First-principles data

Task: estimate the r2SCAN result for an In atom (bonded to 4 O and 1 H; to 5 O without the defect; 1.78 Å from the defect) at an O vacancy holding one H (charge -1; as H on metal; the missing O was bonded to 1 Ga and 2 Zn; nearest metals Zn at 1.3 Å, Zn at 1.6 Å, Ga at 1.7 Å, In at 3.1 Å and Zn at 3.5 Å) in low-density non-crystalline InGaZnO$_4$ (mass density 5.24 g/cm³) (remark: such values missed their lab check, which had only other elements; a learned potential made the glass; metals trap two of the electrons, and in HSE06 such forms are almost never as stable as charge +1; the sign means little, as η is near 1).
Answer: quadrupole coupling C_Q of ¹¹⁵In 207 MHz and field-gradient asymmetry η 0.95

Task: estimate the HSE06 on r2SCAN geometries result for an In atom (bonded to 5 O; to 6 O without the defect; 2.56 Å from the defect) at an O vacancy holding two H (charge +2; as one H on metal and a hydroxyl; the missing O was bonded to 4 In; nearest metals In at 2.1 Å, In at 2.3 Å, In at 2.6 Å, In at 2.6 Å and In at 3.3 Å) in amorphous In-Ga-Zn oxide (In:Ga:Zn = 4:2:3) (remark: such values missed their lab check, which had only other elements; a learned potential made the glass).
Answer: quadrupole coupling C_Q of ¹¹⁵In 237 MHz

Q: What does LAK on r2SCAN geometries give for an In atom (bonded to 5 O; 3.01 Å from the defect) at interstitial H (charge -1; as a hydroxyl; nearest metals Ga at 2.4 Å, In at 2.4 Å, In at 2.7 Å, Ga at 2.9 Å and In at 2.9 Å) in amorphous indium gallium zinc oxide with an atomic ratio of In:Ga:Zn = 5:1:3 (remark: such values missed their lab check, which had only other elements; a learned potential made the glass; the structure isn't a minimum in HSE06; metals trap two of the electrons, and in HSE06 such forms are almost never as stable as charge +1; includes a lasting rearrangement of the glass)?
A: The quadrupole coupling C_Q of ¹¹⁵In is 151 MHz.

Q: What does r2SCAN give for an In atom (bonded to 5 O; 2.26 Å from the defect) at an O vacancy holding one H (charge -1; as H on metal; the missing O was bonded to 3 In and 1 Zn; nearest metals In at 1.7 Å, In at 2.0 Å, In at 2.3 Å, In at 3.5 Å and In at 3.9 Å) in amorphous indium gallium zinc oxide with an atomic ratio of In:Ga:Zn = 10:1:1 (remark: such values missed their lab check, which had only other elements; a learned potential made the glass; it may ionize in a larger cell; metals trap two of the electrons, and in HSE06 such forms are almost never as stable as charge +1)?
A: The quadrupole coupling C_Q of ¹¹⁵In is 295 MHz and the field-gradient asymmetry η is 0.29.

Q: What does r2SCAN with semicore states give for an In atom (bonded to 5 O at 2.06 to 2.36 Å) in amorphous In-Ga-Zn oxide (In:Ga:Zn = 2:1:1) (defect-free, quenched sample 2) (remark: such values missed their lab check, which had only other elements; a learned potential made the glass)?
A: The quadrupole coupling C_Q of ¹¹⁵In is 263 MHz.